Simulation summary

r²SCAN gives Mn2Ge (space group P63/mmc, #194) (-1% biaxial strain in the (0001) plane) a cell length a of 4.203 Å, a c-axis lattice parameter of 5.296 Å, a mass per unit volume of 7.480 g/cm^3, an avg. NN distance r_NN of 2.501 Å, a shortest Ge nearest-neighbour distance of 2.427 Å and a maximum first-shell bond length around germanium of 2.764 Å.
r²SCAN predicts that BiIrTi (space group F-43m, #216) has a cell length a of 6.272 Å, a mass per unit volume of 12.09 g/cm^3 and an avg. NN distance r_NN of 2.716 Å.